diamond cubic Si (space group Fd-3m), manganese-gold pair (Mn_i–Au_Si), energetically preferred configuration in each charge state
functional: r2SCAN
relaxation volume (charge -1, Fermi level at the valence band top): 10.5 Å³
relaxation volume (charge -1, Fermi level at the conduction band bottom): 13.3 Å³
slope of the formation energy with tensile biaxial strain in the (001) plane (charge -1, Fermi level at the valence band top): -80 meV/%
slope of the formation energy with tensile strain under uniaxial stress along [110] (charge -1, Fermi level at the valence band top, minimum over orientations): -42 meV/%
slope of the formation energy with tensile strain under uniaxial stress along [110] (charge -1, Fermi level at the valence band top, maximum over orientations): -33 meV/%

rhombohedral LaAlO3 (space group R-3c), titanium dopant on an aluminum site (Ti_Al), energetically preferred configuration in each charge state
functional: HSE06
remark: rough, as the host's stress is far from linear; not checked against measurements
relaxation volume (charge 0): 8.8 Å³

zinc-blende AlAs (space group F-43m), interstitial indium atom (In_i), in the lowest-energy configuration along its migration path
functional: r2SCAN
remark: a rival form or path lies close; not checked against measurements
relaxation volume (charge +3, Fermi level at the valence band top): 25.8 Å³
relaxation volume (charge +3, Fermi level at the conduction band bottom): 16.3 Å³

cubic BAs, titanium dopant on a boron site (Ti_B), energetically preferred configuration in each charge state
functional: DD-r2SCAN
remark: not checked against measurements
relaxation volume (charge +1, Fermi level at the valence band top): 14.6 Å³
relaxation volume (charge +1, Fermi level at the conduction band bottom): 13.6 Å³
slope of the formation energy with tensile biaxial strain in the (001) plane (charge +1, Fermi level at the valence band top): -204 meV/%
slope of the formation energy with tensile strain under uniaxial stress along [110] (charge +1, Fermi level at the valence band top, minimum over orientations): -174 meV/%
slope of the formation energy with tensile strain under uniaxial stress along [110] (charge +1, Fermi level at the valence band top, maximum over orientations): -26 meV/%